{"compound": "the reaction cyclo[CH(O)CHCHCHCHCHCHCH]* → cyclo[C(O)CHCHCHCHCHCHCH]* + H* on Cu(111)", "method": "r²SCAN+rVV10//rev-vdW-DF2", "remark": "not checked against measurements", "Δ_rE for separately adsorbed species [eV]": -0.70}
{"compound": "the reaction CH2CCCHCHCH* → CH2CCCHCHC* + H* on Rh(211)", "method": "RPBE//rev-vdW-DF2", "remark": "not checked against measurements", "Δ_rE for separately adsorbed species [eV]": -0.30}
{"compound": "TiH(NH₂)F(a) → TiH(NH₂)(a) + F(a) on TiN(100)-N/Ti", "method": "optB88-vdW//rev-vdW-DF2", "remark": "this method puts whole depositions too far uphill", "Δ_rE for separately adsorbed species [eV]": 1.00}
{"compound": "α-cristobalite SiO2(101) with 4.9 single silanols per nm²", "system": "reaction O-SiH2(NEt2)* + NH2 → O-SiH(NEt2)* + NH3 (hydrogen abstraction by a radical; following O-H* + SiH2(NEt2)2 → O-SiH2(NEt2)* + HNEt2; the grafted Si is bonded to one O of the surface), 1.63 nm² cell", "method": "HSE06-D3(BJ)//r²SCAN+rVV10 with a CCSD(T) cluster correction", "remark": "not checked against measurements", "final-state energy with the by-product desorbed, referenced to the isolated reactants [eV]": -0.66, "reaction energy ΔE from non-interacting reactants to adsorbed products, desorption not included [eV]": -1.19, "desorption energy E_des of the gaseous product [eV]": 0.53}
{"compound": "Si(111)-2×2 with adatoms, otherwise clean", "system": "reaction Cl* + H* → HCl(g) (recombinative desorption) at an adatom and the nearest rest atom (Ge-Cl and Ge-H), surface supercell of 1.54 nm²", "method": "RPBE//r²SCAN+rVV10", "remark": "not checked against measurements", "ΔE_rxn (separated products) [eV]": 1.20, "reaction energy to the adsorbed products, before desorption [eV]": 1.63, "E_des of the gaseous product [eV]": -0.43}
{"compound": "the reaction SiIN(C(CH3)(NCH3))(CH3)* → Me-amd* + SiI* on Ru/Si-terminated CsCl-type RuSi(110)", "system": "Me-amd: N,N'-dimethylacetamidinate", "method": "rev-vdW-DF2", "remark": "not checked against measurements", "Δ_rE for separately adsorbed species [eV]": 0.28}
{"compound": "the reaction MoOI3* → MoI3* + O* on Si-terminated hexagonal MoSi2(10-11)", "method": "rev-vdW-DF2", "remark": "this method puts whole depositions too far uphill; the surface itself rearranges", "Δ_rE for separately adsorbed species [eV]": -0.13}
{"compound": "the reaction Nb(CH3O)* + H* → Nb* + CH3OH* on Si-terminated NbSi2(10-12)", "method": "RPBE//rev-vdW-DF2", "remark": "this method puts whole depositions too far uphill; the surface itself rearranges", "Δ_rE for separately adsorbed species [eV]": 1.99}
{"compound": "amorphous SiOCN network in which 11% of the atoms are hydrogen (simulation cell Si₄₀O₄₀N₁₈C₁₀H₁₄)", "system": "reaction Si-N + H2 → Si-H + H-N of one molecule with one Si-N bond, lowest identified by screening such bonds", "method": "PBE0-D3(BJ) on r²SCAN+rVV10 geometries", "remark": "the same calculation in r2SCAN+rVV10 missed its lab check on reaction energies; the glass is a bond-switching model", "E(product) − E(empty glass) − E(free molecule) [eV]": -0.31}
{"compound": "the reaction CH3C(CH3)NC* → CH3C(CH2)NC* + H* on Ni/Si-terminated NiSi(111)", "method": "optB88-vdW//rev-vdW-DF2", "remark": "not checked against measurements; the surface itself rearranges", "Δ_rE for separately adsorbed species [eV]": -0.21}
{"compound": "reaction Co(EtCp)* → Co* + (EtCp)* on Co(0001)", "method": "optB88-vdW//rev-vdW-DF2", "remark": "this method puts whole depositions too far uphill", "Δ_rE for separately adsorbed species [eV]": 0.35}
{"compound": "reaction Ta((CH3)3CN)(N(CH3)2)* → Ta((CH3)3CN)* + N(CH3)2* on Al-terminated Al3Ta(110)", "method": "rev-vdW-DF2", "remark": "this method puts whole depositions too far uphill", "Δ_rE for separately adsorbed species [eV]": 0.66}